At the harmonic transition-state theory on optB88-vdW//rev-vdW-DF2 level, the reaction MoOCl4* → MoOCl3* + Cl* on Mo/Si-terminated tetragonal MoSi2(110) (remark: the same calculation in rev-vdW-DF2 missed its lab check on barriers; it probably has a faster way to split) shows a lg(k_fwd/s⁻¹) at 200 °C of 11.2, a lg(k_fwd/s⁻¹) at 300 °C of 11.4, a lg(k_fwd/s⁻¹) at 400 °C of 11.6, a base-10 logarithm of the per-site reverse rate constant in s⁻¹ at 300 °C and unit coverages of 4.5 and a log10 of the reaction probability per incident gas molecule at 300 °C of 0.0.
At the harmonic transition-state theory on r2SCAN+rVV10//rev-vdW-DF2 level, the reaction Zn(C2H5)(acac)* → Zn(C2H5)* + acac* on Ir(111) (acac: acetylacetonate) (remark: the same calculation in rev-vdW-DF2 missed its lab check on barriers) shows a lg(k_fwd/s⁻¹) at 200 °C of 6.7, a lg(k_fwd/s⁻¹) at 300 °C of 8.3, a lg(k_fwd/s⁻¹) at 400 °C of 9.4, a base-10 logarithm of the per-site reverse rate constant in s⁻¹ at 300 °C and unit coverages of 10.5 and a log10 of the reaction probability per incident gas molecule at 300 °C of 0.0.
At the harmonic transition-state theory on rev-vdW-DF2 level, loss of one H atom from adsorbed AlH(CH3)Cl to the surface, forming Al(CH3)Cl* and H*, on Al-terminated Al3Ti(110) (remark: this method missed its lab check on barriers) shows a lg(k_fwd/s⁻¹) at 200 °C of 10.0, a lg(k_fwd/s⁻¹) at 300 °C of 10.7, a lg(k_fwd/s⁻¹) at 400 °C of 11.2, a base-10 logarithm of the per-site reverse rate constant in s⁻¹ at 300 °C and unit coverages of 10.3 and a log10 of the reaction probability per incident gas molecule at 300 °C of 0.0.
At the harmonic transition-state theory on RPBE//rev-vdW-DF2 level, the reaction Mo(C6H6)2* + O* → Mo(cyclo[CCHCHCHCHCH])(C6H6)* + OH* on Mo(321) shows a log10(k_f/s⁻¹) at 200 °C, per site at unit coverages of -8.0, a log10(k_f/s⁻¹) at 300 °C, per site at unit coverages of -4.6, a log10(k_f/s⁻¹) at 400 °C, per site at unit coverages of -2.1 and a base-10 logarithm of the per-site reverse rate constant in s⁻¹ at 300 °C and unit coverages of -10.1.
At the harmonic transition-state theory on optB88-vdW//rev-vdW-DF2 level, the reaction Ru(Me-amd)* + O* → Ru* + CH3NC(CH3)(O)NCH3* on Ru(0001) (Me-amd: N,N'-dimethylacetamidinate) (remark: the same calculation in rev-vdW-DF2 missed its lab check on barriers; the saddle is only one stage's, and another may be higher; DFT didn't follow the whole path) shows a log10(k_f/s⁻¹) at 200 °C, per site at unit coverages of -13.3, a log10(k_f/s⁻¹) at 300 °C, per site at unit coverages of -8.9, a log10(k_f/s⁻¹) at 400 °C, per site at unit coverages of -5.8 and a base-10 logarithm of the per-site reverse rate constant in s⁻¹ at 300 °C and unit coverages of 1.3.
According to harmonic transition-state theory on rev-vdW-DF2, the *Al(CH3CH(CH2)CH3)3 + *ScI3 → *Al(CH3CH(CH2)CH3)3I + *ScI2 step over the Al–Sc-terminated Al3Sc (111) facet (remark: this method missed its lab check on barriers; no saddle, and the path may rise further) has a log10(k_f/s⁻¹) at 200 °C, per site at unit coverages of 1.9, a log10(k_f/s⁻¹) at 300 °C, per site at unit coverages of 4.0 and a log10(k_f/s⁻¹) at 400 °C, per site at unit coverages of 5.4.
According to harmonic transition-state theory on r2SCAN+rVV10//rev-vdW-DF2, the reaction Rh(CH2CHCH2)(CO)2* → Rh(CH2CHCH2)(CO)* + CO* on Al/Rh-terminated RhAl(110) (remark: the same calculation in rev-vdW-DF2 missed its lab check on barriers) has a lg(k_fwd/s⁻¹) at 200 °C of 10.1, a lg(k_fwd/s⁻¹) at 300 °C of 10.6, a lg(k_fwd/s⁻¹) at 400 °C of 11.0, a base-10 logarithm of the per-site reverse rate constant in s⁻¹ at 300 °C and unit coverages of 5.8 and a log10 of the reaction probability per incident gas molecule at 300 °C of 0.0.
At the harmonic transition-state theory on RPBE//rev-vdW-DF2 level, the reaction CHC* → CH* + C* on Si-terminated ZrSi2(021) (axes c < a < b) shows a lg(k_fwd/s⁻¹) at 200 °C of 0.8, a lg(k_fwd/s⁻¹) at 300 °C of 2.9, a lg(k_fwd/s⁻¹) at 400 °C of 4.5 and a base-10 logarithm of the per-site reverse rate constant in s⁻¹ at 300 °C and unit coverages of -3.6.
At the harmonic transition-state theory on RPBE//rev-vdW-DF2 level, scission of surface-bound CH3NH2 into surface-bound CH3 and NH2 on Rh(111) shows a lg(k_fwd/s⁻¹) at 200 °C of -9.1, a lg(k_fwd/s⁻¹) at 300 °C of -5.2, a lg(k_fwd/s⁻¹) at 400 °C of -2.5, a base-10 logarithm of the per-site reverse rate constant in s⁻¹ at 300 °C and unit coverages of -2.1 and a log10 of the reaction probability per incident gas molecule at 300 °C of -17.3.
At the harmonic transition-state theory on optB88-vdW//rev-vdW-DF2 level, the reaction AlCpI2* → AlI2* + (Cp)* on Al-terminated θ-CuAl2(001) (remark: the same calculation in rev-vdW-DF2 missed its lab check on barriers; an adsorbate has partly split) shows a lg(k_fwd/s⁻¹) at 200 °C of 6.8, a lg(k_fwd/s⁻¹) at 300 °C of 7.5 and a lg(k_fwd/s⁻¹) at 400 °C of 8.0.
According to harmonic transition-state theory on r2SCAN+rVV10//rev-vdW-DF2, the reaction CHCHC* → CCHC* + H* on Si/Ti-terminated C54-TiSi2(131) (axes a < b < c) (remark: the same calculation in rev-vdW-DF2 missed its lab check on barriers) has a lg(k_fwd/s⁻¹) at 200 °C of 3.4, a lg(k_fwd/s⁻¹) at 300 °C of 5.1, a lg(k_fwd/s⁻¹) at 400 °C of 6.3 and a base-10 logarithm of the per-site reverse rate constant in s⁻¹ at 300 °C and unit coverages of 7.2.
According to harmonic transition-state theory on optB88-vdW//rev-vdW-DF2, the reaction CH3CH(CH)NC(CH3)NCH(CH3)CH3* → CH3CH(CH)NC(CH3)NCH(CH2)CH3* + H* on Co(0001) (remark: the same calculation in rev-vdW-DF2 missed its lab check on barriers) has a lg(k_fwd/s⁻¹) at 200 °C of 5.6, a lg(k_fwd/s⁻¹) at 300 °C of 6.9, a lg(k_fwd/s⁻¹) at 400 °C of 7.8 and a base-10 logarithm of the per-site reverse rate constant in s⁻¹ at 300 °C and unit coverages of 7.4.
At the harmonic transition-state theory on r2SCAN+rVV10//rev-vdW-DF2 level, the reaction SiF3N(CH3)2* → SiF2N(CH3)2* + F* on Si-terminated CoSi2(111) (remark: the same calculation in rev-vdW-DF2 missed its lab check on barriers; the saddle is mainly another motion than the bond's breaking) shows a lg(k_fwd/s⁻¹) at 200 °C of 6.7, a lg(k_fwd/s⁻¹) at 300 °C of 7.5, a lg(k_fwd/s⁻¹) at 400 °C of 8.0, a base-10 logarithm of the per-site reverse rate constant in s⁻¹ at 300 °C and unit coverages of 0.7 and a log10 of the reaction probability per incident gas molecule at 300 °C of -4.9.
According to harmonic transition-state theory on RPBE//rev-vdW-DF2, the reaction Ir(EtCp)(cod)* → Ir(cyclo[CH2CH2CHCHCH2CHCHCH])(EtCp)* + H* on Al/Ir-terminated IrAl(110) (cod: 1,5-cyclooctadiene) (remark: the reactant is unbound in this method, so this means little) has a lg(k_fwd/s⁻¹) at 200 °C of 7.3, a lg(k_fwd/s⁻¹) at 300 °C of 8.3 and a lg(k_fwd/s⁻¹) at 400 °C of 9.0.
According to harmonic transition-state theory on r2SCAN+rVV10//rev-vdW-DF2, the reaction HF* → F* + H* on Ni-terminated δ-Ni2Si(100) (axes b < a < c) (remark: the same calculation in rev-vdW-DF2 missed its lab check on barriers) has a lg(k_fwd/s⁻¹) at 200 °C of 7.7, a lg(k_fwd/s⁻¹) at 300 °C of 8.5, a lg(k_fwd/s⁻¹) at 400 °C of 9.0, a base-10 logarithm of the per-site reverse rate constant in s⁻¹ at 300 °C and unit coverages of 1.3 and a log10 of the reaction probability per incident gas molecule at 300 °C of -2.5.
At the harmonic transition-state theory on optB88-vdW//rev-vdW-DF2 level, the reaction Ti(NH3)Cp2* → TiCp2* + NH3* on N/Ti-terminated TiN(100) (remark: the same calculation in rev-vdW-DF2 missed its lab check on barriers; the barrier may be far too high, as the path may not begin at the reactant's lowest pose) shows a lg(k_fwd/s⁻¹) at 200 °C of 5.1, a lg(k_fwd/s⁻¹) at 300 °C of 6.6, a lg(k_fwd/s⁻¹) at 400 °C of 7.7 and a base-10 logarithm of the per-site reverse rate constant in s⁻¹ at 300 °C and unit coverages of 5.6.
According to harmonic transition-state theory on rev-vdW-DF2, SiI3N(C(CH3)(NCH3))(CH3)_ad → SiI2N(C(CH3)(NCH3))(CH3)_ad + I_ad at the silicon-terminated (011) surface of MnP-structured RhSi (b < a < c) (remark: this method missed its lab check on barriers; a lower, chelated state may have been missed) has a lg(k_fwd/s⁻¹) at 200 °C of 12.3, a lg(k_fwd/s⁻¹) at 300 °C of 12.3 and a lg(k_fwd/s⁻¹) at 400 °C of 12.3.
At the harmonic transition-state theory on RPBE//rev-vdW-DF2 level, the reaction NH2* + O* → NH* + OH* on Co/Si-terminated CoSi(100) shows a log10(k_f/s⁻¹) at 200 °C, per site at unit coverages of 2.5, a log10(k_f/s⁻¹) at 300 °C, per site at unit coverages of 4.3, a log10(k_f/s⁻¹) at 400 °C, per site at unit coverages of 5.6 and a base-10 logarithm of the per-site reverse rate constant in s⁻¹ at 300 °C and unit coverages of 7.5.
At the harmonic transition-state theory on optB88-vdW//rev-vdW-DF2 level, loss of one Cl atom from adsorbed SiClF3 to the surface, forming SiF3* and Cl*, on Si-terminated NbSi2(10-12) (remark: the same calculation in rev-vdW-DF2 missed its lab check on barriers) shows a lg(k_fwd/s⁻¹) at 200 °C of 6.9, a lg(k_fwd/s⁻¹) at 300 °C of 7.8, a lg(k_fwd/s⁻¹) at 400 °C of 8.4, a base-10 logarithm of the per-site reverse rate constant in s⁻¹ at 300 °C and unit coverages of 0.5 and a log10 of the reaction probability per incident gas molecule at 300 °C of -5.1.
At the harmonic transition-state theory on rev-vdW-DF2 level, the CHOH* ⟶ CH* + OH* dissociation on the mixed Ru/Si-terminated (110) facet of RuSi (CsCl type) (remark: this method missed its lab check on barriers) shows a lg(k_fwd/s⁻¹) at 200 °C of 4.6, a lg(k_fwd/s⁻¹) at 300 °C of 6.0, a lg(k_fwd/s⁻¹) at 400 °C of 6.9 and a base-10 logarithm of the per-site reverse rate constant in s⁻¹ at 300 °C and unit coverages of 1.1.
At the harmonic transition-state theory on optB88-vdW//rev-vdW-DF2 level, the dissociation of adsorbed SiH3N(C(CH3)(NCH(CH3)2))(CH(CH3)2) into adsorbed iPr-amd and adsorbed SiH3 on Ni/Si-terminated NiSi(111) (iPr-amd: N,N'-diisopropylacetamidinate) (remark: the same calculation in rev-vdW-DF2 missed its lab check on barriers) shows a lg(k_fwd/s⁻¹) at 200 °C of 4.7, a lg(k_fwd/s⁻¹) at 300 °C of 6.1, a lg(k_fwd/s⁻¹) at 400 °C of 7.0, a base-10 logarithm of the per-site reverse rate constant in s⁻¹ at 300 °C and unit coverages of -7.0 and a log10 of the reaction probability per incident gas molecule at 300 °C of -1.1.
At the harmonic transition-state theory on r2SCAN+rVV10//rev-vdW-DF2 level, the reaction CH2CHCCH* → CH2CHCC* + H* on Cu(111) (remark: the same calculation in rev-vdW-DF2 missed its lab check on barriers) shows a lg(k_fwd/s⁻¹) at 200 °C of -1.2, a lg(k_fwd/s⁻¹) at 300 °C of 1.6, a lg(k_fwd/s⁻¹) at 400 °C of 3.6, a base-10 logarithm of the per-site reverse rate constant in s⁻¹ at 300 °C and unit coverages of 3.6 and a log10 of the reaction probability per incident gas molecule at 300 °C of -0.2.
At the harmonic transition-state theory on rev-vdW-DF2 level, the dissociation of adsorbed MoO2(NH2)Cl2 into adsorbed MoO2(NH2)Cl and Cl on Mo/N-terminated β-Mo2N(001) (remark: this method missed its lab check on barriers) shows a lg(k_fwd/s⁻¹) at 200 °C of 11.9, a lg(k_fwd/s⁻¹) at 300 °C of 12.0, a lg(k_fwd/s⁻¹) at 400 °C of 12.2 and a base-10 logarithm of the per-site reverse rate constant in s⁻¹ at 300 °C and unit coverages of 1.8.
According to harmonic transition-state theory on RPBE//rev-vdW-DF2, the decomposition of surface-bound Al(CH3CH(CH2)CH3)Br to adsorbed Al(CH3CH(CH2)CH3) and an adsorbed bromine atom on the aluminum-terminated (110) face of γ-TiAl has a lg(k_fwd/s⁻¹) at 200 °C of 11.3, a lg(k_fwd/s⁻¹) at 300 °C of 11.5, a lg(k_fwd/s⁻¹) at 400 °C of 11.6 and a base-10 logarithm of the per-site reverse rate constant in s⁻¹ at 300 °C and unit coverages of 11.4.